First-principles data

diamond-cubic Ge, Hg at a substitutional site, at the measured lattice, charge -1, spin 1/2, about Cs symmetry, nucleus: Ge with 3 Ge at 2.42 to 2.43 Å and 1 Hg at 2.50 Å, 4.13 Å from the atom with the most spin by PBEsol on HSE06 geometries (remark: probably depends on the cell's size; sensitive to the k-mesh; rough, as it's sensitive to the k-mesh; the isotropic part lacks core polarization) → isotropic ⁷³Ge hyperfine constant 2.42 MHz, ⁷³Ge dipolar hyperfine constant T (A∥ = a_iso + 2T) -0.32 MHz